First-principles data

With DFT-PBEsol, we obtain for tetragonal H2Zr a density of states within about 0.2 eV of the Fermi energy of 0.194 states/eV per atom, a ⟨v_F⟩ of 4.509 10⁵ m/s, a shear modulus (VRH average) of 34.95 GPa, a Young's modulus E in the Hill approximation of 96.86 GPa, a C11 of 245.1 GPa and a C12 of 95.94 GPa.
Calculations on tetragonal GaInPSb [P4mm] with DFT-r2SCAN yield a density of states within about 0.2 eV of the Fermi energy of 0.326 states/eV per atom and a ⟨v_F⟩ of 8.828 10⁵ m/s.
With DFT-PBEsol, we obtain for Ti2CGe MAX phase [P63/mmc] (+3% biaxial strain in the (0001) plane, other dimensions held) a density of states within about 0.2 eV of the Fermi energy of 0.417 states/eV per atom, an E_strained − E_unstrained of 26.98 meV per atom and an average in-plane stress (tensile positive) of 10.42 GPa.
With DFT-r2SCAN, we obtain for cubic CaLi [Pm-3m] a density of states within about 0.2 eV of the Fermi energy of 0.830 states/eV per atom, a ⟨v_F⟩ of 6.152 10⁵ m/s, a shear modulus (VRH average) of 8.52 GPa, a Young's modulus E in the Hill approximation of 21.83 GPa, a C11 of 24.16 GPa and a C12 of 12.85 GPa.